gas-phase dissociative electron attachment e⁻ + InH(NMe2) → In(NMe2)⁻ + H
functional: CCSD(T)//ωB97X-D3(BJ)
remark: not checked against measurements
thermochemical threshold energy at 0 K: 0.89 eV

adsorbed TaF5 on the Si0.5Ge0.5(100)-2×1 surface with singly H-terminated dimers (one H per dimer atom), intact molecule, surface coverage 0.82 nm^-2
functional: r2SCAN+rVV10
remark: not checked against measurements; one random arrangement of the alloy; counts from the monomer, though the vapour can be largely dimers
adsorption energy (negative if bound): -0.63 eV

low-density amorphous structure of InGaZnO4 at 4.75 grams per cubic centimetre, Ga atom (neighbours O at 1.82, 1.86, 1.87 and 1.89 Å; nearest metal In at 2.96 Å; 2.83 Å from the defect) at interstitial H (charge +1; as a hydroxyl; nearest metals In at 2.6 Å, In at 2.6 Å, Ga at 2.8 Å, Zn at 3.4 Å and In at 3.5 Å)
functional: HSE06 ΔSCF on r2SCAN geometries
remark: not checked against measurements; a learned potential made the glass; without the cell's charged background, about 0.2 eV higher per unit of positive charge
core-level Ga 2p binding-energy shift (relative to its element's mean in the defect-free film): 0.21 eV

gas-phase reaction GeCl4(PH3) → GeCl4 + PH3
functional: CCSD(T)//PBE0-D3(BJ)
remark: not checked against measurements; a ligand is only loosely held
bond dissociation enthalpy at 298 K: 2.8 kJ/mol

OH⁻-mediated Si–O bond scission in the SiO2 model cluster Si(OH)2F-OSi(OH)3 in water, extra explicit waters: 4, etchant: 1 M, mechanism: associative
functional: LC-ωPBE-D3(BJ)/SMD//B3LYP-D4
remark: this method missed its lab check
Gibbs energy of the reactant complex relative to the separated reactants (25 °C): -32.2 kJ/mol
Gibbs energy of the first transition state relative to the separated reactants (Si-O forms and H transfer, 25 °C): -9.7 kJ/mol
Gibbs energy of the intermediate relative to the separated reactants (adduct, 25 °C): -38.2 kJ/mol
Gibbs energy of the second transition state relative to the separated reactants (Si-O breaks, 25 °C): 0.4 kJ/mol
Gibbs energy of the product complex relative to the separated reactants (25 °C): -25.9 kJ/mol

*H2O → *OH + *H on Ru(0001) predosed with oxygen to 7.9 atoms nm⁻², simulation cell of 1.02 nm² in the surface plane
functional: rev-vdW-DF2
remark: not checked against measurements
reaction energy (each species adsorbed separately): 0.52 eV

isolated Zn atom dissolved in a-SiOC (9% C, no H), q = +2, midgap Fermi level, mean over the most stable site in each supercell
functional: r2SCAN+rVV10 on r2SCAN geometries
remark: not checked against measurements; the glass is a bond-switching model
solution energy (against bulk Zn): 2.86 eV
solution energy (against a free Zn atom): 1.18 eV

thermal ALD of Ni2Si on Ni-terminated δ-Ni2Si(100) (axes b < a < c) from Ni(CH2CHCH2)2, then SiH3N(CH3)2, doses: 10 Pa for 2 s then 100 Pa for 10 s, with 5 s purges
functional: a mean-field microkinetic model on optB88-vdW//rev-vdW-DF2 (worse than guessing on published processes)
remark: this model missed its lab check; growth from the precursor alone may be false; the precursor already loosens a ligand as it lands; the model has no sink for the precursor's carbon, so any that stays limits growth; saturation is unsure, as dense layers rebuild the surface; self-limited growth, off the film's composition, with solid C favoured; growth that counts as self-limited may still rise with the dose
net Ni growth per cycle (200 °C): 12 atoms/nm²
net Si growth per cycle (200 °C): 24 atoms/nm²

Ir (Fm-3m), cleavage on the (111) plane, cut between atomic planes 2.22 Å apart
functional: r2SCAN+rVV10 on r2SCAN geometries
remark: not checked against measurements
relaxed work of separation (both faces together, in the 1×1 cell): 5.90 J/m²
rigid work of separation (both faces together, unrelaxed): 6.00 J/m²
peak traction (in rigid separation, estimated at r2SCAN's peak opening): 45.4 GPa

the gas-phase dissociation GeCl3(NHMe) → GeCl3 + NHMe
functional: ωB97M-V//ωB97X-D3(BJ)
remark: not checked against measurements
bond dissociation energy at 0 K: 3.29 eV

the reactant complex of the gas-phase reaction Mo(CO)5 + C6H5OH → MoH(OC6H5)(CO)5, singlet; second reactant: a molecular model of a phenolic hydroxyl; surface modeled: an oxidised carbon mask, or a resist
functional: PW6B95-D3(BJ)//ωB97X-D3(BJ)
remark: not checked against measurements
enthalpy at 298 K relative to the separated reactants: -82.6 kJ/mol

ScAl3 (Pm-3m), suspended (100)-oriented film, 1.02 nm in thickness,, 5 atomic layers, Al-terminated on both sides, ordered N adlayer of 6 atoms/nm² on the top surface
functional: RPBE on rescaled r2SCAN geometries
remark: not checked against measurements
adsorption energy per N atom (against ½ N2, negative if bound, without zero-point energy): -0.65 eV

gaseous ZrOBr, name: bromooxozirconium
functional: binary-encounter-Bethe (BEB) theory on Hartree-Fock orbitals with an ωB97M-V threshold
remark: not checked against measurements; Hartree-Fock's electronic state may differ from DFT's
electron-impact ionization rate coefficient (Maxwellian electrons, kT = 2 eV): 7e-16 m³/s
electron-impact ionization rate coefficient (Maxwellian electrons, kT = 3 eV): 4e-15 m³/s
electron-impact ionization rate coefficient (Maxwellian electrons, kT = 5 eV): 2e-14 m³/s
electron-impact ionization rate coefficient (Maxwellian electrons, kT = 10 eV): 8.7e-14 m³/s

wurtzite Al0.67Sc0.33N co-doped with Si on 2.08% of cation sites and C on 2.08% of anion sites, relaxed lattice parameters and positions (zero stress), one Al31Sc16SiCN47 SQS, no configurational averaging
functional: r2SCAN+rVV10
remark: this method missed its lab check
electromechanical coupling kt²: 20.7 %

CoSi2 (Fm-3m), suspended (100)-oriented film, 1.24 nm in thickness,, conduction along [001] at 300 K, 9 layers of atoms, each face ending in silicon
functional: PBEsol on rescaled r2SCAN geometries
remark: not checked against measurements
ballistic conductance per width (Fermi level shifted by -0.2 eV): 15.2 G₀/nm
ballistic conductance per width (Fermi level shifted by -0.1 eV): 15.2 G₀/nm
ballistic conductance per width (Fermi level shifted by +0.1 eV): 13.8 G₀/nm
ballistic conductance per width (Fermi level shifted by +0.2 eV): 12.9 G₀/nm

a-TiO2 with a surface OH coverage of 4.1 per nm², reaction MoCl5 → MoCl4* + Cl* at a full inhibitor layer of butylphosphonic acid (bound by BuPO3H2 + OH* → PC4H10O3* + H2O; 3.4 per nm²), less one molecule per cell,, lateral cell area: 1.46 nm²
functional: r2SCAN+rVV10
remark: not checked against measurements; from a constrained structure, not a true saddle; one patch of a glass that a learned potential made; the reference layer relaxed to a lower form
transition-state energy (relative to the separated reactants): -0.01 eV
activation barrier (from the adsorbed state): 1.21 eV
shift of the transition-state energy by the inhibitor (inhibited less uninhibited surface, each at its best site): 1.39 eV

pristine TiN(100), ordered monolayer of the alkyne C10H18 (R-C≡CH → RCC* + ½ H2, R = octyl), areal density 4.48 nm⁻², 2-molecule supercell
functional: rev-vdW-DF2
remark: this kind of calculation missed its lab check; such tilts were far too large
mean tilt of the tails from the surface normal: 38 degrees

gaseous RuO2H2, name: dihydridodioxoruthenium
functional: ωB97M-V//ωB97X-D3(BJ)
change in the cation's energy on relaxing from the neutral's geometry (the cation is rearranged): -1.01 eV
change in the anion's energy on relaxing from the neutral's geometry: -0.46 eV

clean Mo(100) surface after uptake of 2.5 S atoms/nm², reaction H2S(g) → S(surface) + H2(g), lateral cell area of 0.79 nm²
functional: RPBE//r2SCAN+rVV10
remark: r2SCAN+rVV10 missed its lab check; r2SCAN+rVV10's magnetism here may be an artefact
mean reaction energy (from zero up to this coverage): -3.06 eV

intermediate in the aqueous cleavage of the Si-N bond of SiH(OH)2-NHSiH3 (a cluster model of silicon nitride) by HF with H3O⁺, 3 further explicit waters, etchant at 1 mol/L, its parts already together, associative path; at this point: adduct
functional: ωB97M-V/SMD//B3LYP-D4
Si-N Wiberg bond order (bond to the leaving group): 0.40
intrinsic atomic orbital charge on the central Si: 1.67 e
intrinsic atomic orbital charge on the leaving N: -0.94 e
Si-F Wiberg bond order (new bond): 0.52

amorphous SiBCN containing 8 atomic percent hydrogen (modeled as Si28B24N54C8H10), reaction Si-N + H2 → Si-H + H-N of one molecule with one Si-N bond, at one 1.9 Å bond picked for a low product, with the attacked Si bonded to 3 N and 1 C, and the leaving N to 1 B and 2 Si at angles of 103° and 154° to the bond, at the transition state
functional: r2SCAN+rVV10
remark: the glass is a bond-switching model; other bonds change too
distance from the attacked Si to the leaving N: 2.38 Å
distance from the attacked Si to the molecule's attacking H: 2.16 Å
distance from the molecule's attacking H to the transferred H: 0.76 Å
distance from the leaving N to the transferred H: 2.09 Å

HfZrO4 (Pc), Al on Zr's site next to interstitial H, polar orthorhombic phase, Hf and Zr in alternate (001) planes, charge 0
functional: DFT (r2SCAN)
remark: such values missed their lab check
initial-state O 1s binding-energy shift from the perfect crystal (one atom 2.9 Å from the defect's centre): -0.05 eV
initial-state O 1s binding-energy shift from the perfect crystal (mean over 2 atoms 3.0 Å from the defect's centre): 0.04 eV
initial-state O 1s binding-energy shift from the perfect crystal (one atom 3.6 Å from the defect's centre): 0.02 eV

a-Al2O3 with a surface OH coverage of 7.2 per nm², reaction O-H* + MoO2Cl2 → O-MoO2Cl* + HCl at a full inhibitor layer of butylamine (bound by BuNH2 + OH* → C4H10N* + H2O; 3.6 per nm²), less one molecule per cell,, lateral cell area: 1.11 nm²
functional: rev-vdW-DF2//r2SCAN+rVV10
remark: not checked against measurements; one patch of a glass that a learned potential made; the separated products may be too high; the slab has a lower form
reaction energy (from the separated reactants to the separated products): -0.31 eV

gaseous Rh(MeCp), name: (methylcyclopentadienyl)rhodium
functional: ωB97M-V//ωB97X-D3(BJ)
Rh 5s share of the extra electron's orbital in the relaxed anion: 84 %
share of the extra electron's orbital in the relaxed anion that lies outside the free atoms' occupied shells: 12 %
root-mean-square radius of the extra electron's orbital in the relaxed anion: 2.5 Å

an extra Rh atom in amorphous HfO2, charge 0, mean over cells' lowest sites
functional: DD-PBE0 on r2SCAN geometries
remark: not checked against measurements; a learned potential made the glass; the glass settled further in some cells
solution energy (against a free Rh atom): -2.39 eV

the gas-phase reaction Zr(NiPr2)4 → Zr(NHiPr)(NiPr2)3 + propene
functional: ωB97M-V//PBE0-D3(BJ)
remark: not checked against measurements
reaction enthalpy at 298 K: 32.4 kJ/mol
Gibbs energy of reaction at 298 K and 1 bar: -31 kJ/mol
Gibbs energy of reaction at 500 K and 1 bar: -73 kJ/mol
Gibbs energy of reaction at 700 K and 1 bar: -114 kJ/mol

the reaction CHCCHC* → 2 CHC* on Cu(111)
functional: RPBE//rev-vdW-DF2
activation barrier from the adsorbed reactant: 1.02 eV

diamond cubic Si, substitutional Se atom (Se_Si), ground-state structure at each charge state q
functional: DFT (r2SCAN)
isotropic principal value of the elastic dipole (positive if it expands the crystal) (charge 0): 2.5 eV

a-InGaZnO (In:Ga:Zn = 4:2:3), O atom (bonded to 4 In; 3.27 Å from the defect) at interstitial H (charge -1; as a hydroxyl; nearest metals In at 2.3 Å, In at 2.5 Å, Zn at 2.5 Å, In at 2.6 Å and In at 2.8 Å)
functional: HSE06 on r2SCAN geometries
remark: such values missed their lab check; a learned potential made the glass; metals trap two of the electrons, and in HSE06 such forms are almost never as stable as charge +1
quadrupole coupling C_Q of ¹⁷O: -1.98 MHz

O interstitial in amorphous In-Ga-Zn-O (In:Ga:Zn = 2:3:1), at a site where it rests at charge 0 as a peroxide ion, with O bonded to In at 2.12 Å, In at 2.19 Å, and O bonded to Ga at 2.00 Å, Ga at 2.03 Å
functional: hybrid DFT (HSE06)
remark: a learned potential made the glass; not checked against measurements, and a related check on crystals missed; one site in one model
transition level above valence band (0/-2): 1.53 eV

adsorbate-free W(110) surface, ordered monolayer of the phosphonic acid C18H39O3P (R-PO(OH)2 → RPO3* + H2, R = octadecyl)
functional: r2SCAN+rVV10 on rev-vdW-DF2 geometries
remark: this kind of calculation missed its lab check
packing density with the lowest energy per molecule (out of 3.54, 4.04 and 4.72): 4.72 molecules/nm²

4H-SiC, C-site Ge (Ge_C), 4H polytype, C(h) site, q = 0, defect concentration 1×10²⁰ cm⁻³
functional: r2SCAN + T-matrix and Boltzmann transport
remark: this method missed its lab check
lattice thermal conductivity at 300 K (perpendicular to c): 190 W/(m K)
lattice thermal conductivity at 300 K (along c): 169 W/(m K)